When CuPt3Al12 (space group No. 229) is calculated with PET-OMat-S (machine-learned potential), the bulk elastic modulus is 127 GPa.
Experiment gives undoped SiO2 (amorphous) a band gap of 9.1 eV. We ran PBE on a neutral vacant oxygen site (site 13 of 14) in SiO2 (space group No. 8) (supercell of 36 atoms) and found that its theoretical maximum bandgap in the neighbourhood of the Fermi energy is 5.297 eV and its theoretical occupied-unoccupied gap is 5.297 eV.
When a substitutional mercury impurity at the aluminum site in MgInAlO4 (space group No. 160) (1 in every 4 substituted) is calculated with r²SCAN, the maximum spin magnetic moment on a single atom is 0.216 μ_B.
When Cr2CoNiSb2 (space group No. 160) is calculated with PBEsol, the density of states N(E) averaged over approximately EF ± 0.4 eV is 0.863 states/eV per atom, the near-EF spin polarization is 92.47 % and the maximum spin magnetic moment on a single atom is 2.804 μ_B.
When the (110) surface of alpha-Sn (space group Fd-3m) (4.7 Å film, hydrogen-capped) is calculated with PBE, the γ (relative to bulk and molecular H2) is 0.428 J/m2.
When a neutral Pb-on-Te antisite (next to 6 Pb) in Pb3CdTe4 (space group R-3m) (32-atom cell) is calculated with LDA, the theoretical occupied-unoccupied gap is 0.000 eV.
We ran PBE on a substitutional carbon impurity at the nitrogen site (next to 2 Nb and 4 Ta) in TaNbN2 (space group No. 25) (x_C = 6.25%) (remark: doubtful) and found that its density of states N(E) averaged over approximately EF ± 0.4 eV is 0.171 states/eV per atom.
When the (110) surface of W5Re2 (space group C2/m) (8.6 Å film) is calculated with PBEsol, the E_vac − EF is 4.8 eV.
When a sheet of HfZrSe4 (space group No. 12) (1L) is calculated with optB88-vdW, the theoretical Eg is 0.4 eV.
When the (110) surface of zinc blende InP (6.3 Å thick layer) is calculated with PBE, the avg. NN distance rNN is 2.560 Å, the slab thickness d between the centres of the outermost atoms is 4.660 Å and the min. internuclear distance is 2.541 Å.
When a substitutional silicon impurity at the phosphorus site in γ-Ca3P2O8 (x_Si = 25%) is calculated with SCAN, the total spin magnetic moment of the cell is 1 μ_B and the maximum spin magnetic moment on a single atom is 0.241 μ_B.
When the (100) surface of Ru2GeSi (space group No. 4) (4.8 Å thick layer) is calculated with PBE, the surface energy per unit area is 1.7 J/m2.
We ran r²SCAN on the (100) surface of ZrTaIr2Si2 (space group No. 31) (5.8 Å thick layer) and found that its density of states N(E) averaged over approximately EF ± 0.2 eV is 0.753 states/eV per atom.
When the (001) surface of SnOS (space group No. 198) (5.7 Å thick layer) is calculated with LDA, the electron affinity (EA) is 5.6 eV.
We ran PBE on a neutral vacant antimony site (next to 4 Al) in GaAl2Sb3 (space group No. 156) (supercell of 24 atoms) and found that its mean outward relaxation of the nearest neighbours around the defect is -0.260 Å and its largest displacement magnitude among host-lattice atoms is 0.782 Å.
When NaPb (space group No. 123) is calculated with PBE+SOC, the density of states N(E) averaged over approximately EF ± 0.2 eV is 0.475 states/eV per atom and the average band velocity magnitude at EF is 8.348 10⁵ m/s.
When the (11-20) surface of InBP2 (space group No. 160) (3.6 Å thick layer) is calculated with LDA, the electron affinity (EA) is 4.4 eV.
When Sn2PtS4Se2 (space group No. 12) is calculated with SevenNet-l3i5+D3(BJ) (machine-learned potential), the bulk elastic modulus is 38 GPa.
When CsSnI2Cl (space group P4/mmm) is calculated with HSE06 (remark: doubtful: it includes the strain energy of another functional's geometry), the formation energy referenced to the Pm-3m phases of CsSnI3 and CsSnCl3 is 2.481 meV atom⁻¹.
When the (110) surface of SnGe (space group No. 216) (hydrogen-terminated film, 11.0 Å thick) is calculated with PBEsol, the electron affinity (EA) is 4.2 eV.
When the (110) surface of rutile WO2 (space group P42/mnm) (10.5 Å film) is calculated with PBEsol, the avg. NN distance rNN is 1.941 Å, the slab thickness d between the centres of the outermost atoms is 9.941 Å and the min. internuclear distance is 1.859 Å.
We ran PBEsol on the (100) surface of MnP-type PtGe (11.5 Å thick layer) and found that its avg. NN distance rNN is 2.482 Å, its slab thickness d between the centres of the outermost atoms is 10.63 Å and its min. internuclear distance is 2.439 Å.
When the (110) surface of Au2CuSn (space group P4mm) (5.0 Å film) is calculated with PBE, the density of states N(E) averaged over approximately EF ± 0.2 eV is 0.491 states/eV per atom.
When the (110) surface of W2MoSi6 (space group No. 12) (8.5 Å thick layer) is calculated with revPBE (remark: doubtful: it includes the strain energy of another functional's geometry), the surface energy per unit area is 2.2 J/m2.